When La2Se5Zr [Pnma, orthorhombic] is calculated with r²SCAN+rVV10 and r²SCAN, the αe is 1.21, the conduction-band polaron binding energy is 29 meV, the electron polaron effective mass is 0.94 mₑ, the Fröhlich α (holes) is 0.940, the binding energy E_pol of a hole polaron is 22 meV and the effective mass of the hole polaron is 0.51 mₑ.